Calculated properties

At the DFT (PBEsol) level, the (001) surface of rock-salt ScN in Fm-3m (6.7 Å film) shows an E_surf of 1.36 J m⁻².
According to DFT (r2SCAN), the (111) face of CeAl3 in Pm-3m (slab thickness = 5.0 Å) has an E_surf of 1.24 J m⁻².
According to PET-OMAD-S (machine-learned potential), the (110) surface of antifluorite Na2Se in Fm-3m (14.5 Å film) has an E_surf of 0.37 J m⁻².
According to DFT (PBE), the (101) face of CuAl2-type AgIn2 (slab thickness = 6.7 Å) has an E_surf of 0.47 J m⁻².
At the MACE-MPA-0 (machine-learned potential) level, the (11-20) face of FeCoSi4 in R-3m (slab thickness = 7.6 Å) shows an E_surf of 1.54 J m⁻².
At the DFT (PBEsol) level, the (100) surface of TaMo in Cmmm (11.2 Å film) shows an E_surf of 3.56 J m⁻².
According to EAM (force field), the (11-20) face of NiFe in R-3m (slab thickness = 6.3 Å) has an E_surf of 1.86 J m⁻².
At the DFT (PBEsol) level, the (10-10) face of alpha-NaS (slab thickness = 4.4 Å) shows an E_surf of 0.43 J m⁻².
According to PET-OMAD-S (machine-learned potential), the (010) surface of Ga3Al2As4Sb in Imm2 (4.1 Å film) has an E_surf of 0.55 J m⁻².
In the lab, SiO2 (phase not stated) shows a mean surface energy of 0.287 J/m². At the MS2 level, the (100) face of rutile-type SiO2 (slab thickness = 10.6 Å) (remark: doubtful: it includes the strain energy of another functional's geometry) shows an E_surf of 1.37 J m⁻².
At the DFT (r2SCAN) level, the (110) face of TiTaGe2Si2 in F222 (slab thickness = 6.3 Å) shows an E_surf of 1.72 J m⁻².
According to DFT (PBE), the (001) surface of FeGa3 in P42/mnm (9.9 Å film) (remark: doubtful) has an E_surf of 1.71 J m⁻².